Computed values

Compound & Space group & Case & Method & Remark & Result \\
\hline
TiZrAs & I4/mmm & at p = 10 GPa & r²SCAN & - & density of states within about 0.2 eV of the Fermi energy 0.456 states/eV per atom \\
CuPt$_2$LaSi$_2$ & P$\bar{3}$m1 & at the lattice parameters of LaPt$_2$PdSi$_2$ & r2SCAN+SOC & - & density of states within about 0.2 eV of the Fermi energy 0.488 states/eV per atom \\
Cd$_2$SrO$_3$ & Cmmm & - & CHGNet 0.3.0 (machine-learned potential) & without LO-TO splitting & ω$_{max}$(Γ) 559 cm⁻¹ \\
RbK2Br3 & P-3m1 & on the lattice of RbK2I3 & G0W0+BSE & - & E$_b$ (lowest direct exciton) 1.146 eV; lowest dipole-allowed exciton energy 5.939 eV; 589 nm refractive index with excitonic contributions included 1.560 \\